Simulation summary

Crystal; Space group; System; Functional; Remark; Result
wurtzite zinc(II) oxide; -; Cu atom occupying a Zn lattice site (CuZn), charge 0, spin 1/2, about Cs symmetry, nucleus: Zn with 4 O at 1.96 to 1.99 Å, 3.17 Å from the atom with the most spin, mean of 2 alike; r2SCAN on HSE06 geometries; its structure isn't quite that of the measured centre; "quadrupole coupling eQVzz/h of ⁶⁷Zn -4.18 MHz; net spin on the atom (in its Voronoi cell) 0.003 electrons"
indium gallium zinc oxide; P2/m; F at an interstitial site (F_{i}), Ga and Zn ordered in rows, charge +2, spin 3/2, about Cs symmetry, nucleus: Zn with 5 O at 1.95 to 2.24 Å, 4.98 Å from the atom with the most spin, mean of 2 alike; DD-PBE0 on HSE06 geometries; -; "quadrupole coupling eQVzz/h of ⁶⁷Zn -7.40 MHz; net spin on the atom (in its Voronoi cell) 0.002 electrons"
disilicon dinitride oxide; Cmc21; Zn atom occupying a Si lattice site (ZnSi), charge -1, spin 1/2, about C1 symmetry, nucleus: Zn with 1 O at 1.85 Å and 3 N at 1.91 to 2.03 Å, part of the defect, 2.03 Å from the atom with the most spin; DD-PBE0 on HSE06 geometries; -; "quadrupole coupling eQVzz/h of ⁶⁷Zn 30.8 MHz; net spin on the atom (in its Voronoi cell) 0.013 electrons"
elemental silicon-I; -; Zn-vacancy complex (VSi–ZnSi), charge -1, spin 1/2, about Cs symmetry, nucleus: Zn with 6 Si at 2.72 to 2.78 Å, part of the defect, 2.78 Å from the atom with the most spin; HSE06; -; "quadrupole coupling eQVzz/h of ⁶⁷Zn -4.07 MHz; field-gradient asymmetry η 0.33; net spin on the atom (in its Voronoi cell) 0.004 electrons; net s spin on the atom (in its PAW sphere) -0.011 electrons; net p spin on the atom (in its PAW sphere) -0.011 electrons; net d spin on the atom (in its PAW sphere) 0.022 electrons"